Computed values

When YScSn [P4/nmm] is calculated with DFT-PBEsol, the volume is 25.6 A^3/atom. When CoTeI [Pmmn] (+2.4% uniaxial strain along [100]) is calculated with rVV10, the volume is 27.3 A^3/atom. We ran MS-PBEl on Mg2CdZn2S5 [I-4m2] and found that its volume is 22.4 A^3/atom. When ZrRh2Zn [Fm-3m] is calculated with AM05, the volume is 15.1 A^3/atom. When ordered Sn0.125Si0.875 [I-42m] is calculated with vdW-DF3-opt1, the volume is 21.8 A^3/atom. We ran MS2 on LaYAuZn [F-43m] and found that its volume is 24.4 A^3/atom. When Cu2IrAg [Pmmm] is calculated with DFT-PBEsol, the volume is 13.5 A^3/atom. We ran GFN1-xTB (tight binding) on ordered AlP0.8Sb0.2 [I-4] (ε_biax = -4.5% in the (001) plane) and found that its volume is 20.9 A^3/atom. When Ti2SiC [P4/mmm] (+0.5% uniaxial strain along [100]) is calculated with MS1, the volume is 13.4 A^3/atom. We ran r²SCAN+D3(BJ)-ATM+SOC on MgZnHg4Se4Te2 [Cm] (at 8 GPa) and found that its volume is 24.2 A^3/atom. We ran DFT-HSE06 on ZnSbP [I212121] and found that its volume is 22.7 A^3/atom. We ran DFT-r2SCAN on ordered Ge0.5Si0.5O2 [Cmmm] (ε_biax = +1.6% in the (010) plane) and found that its volume is 8.8 A^3/atom.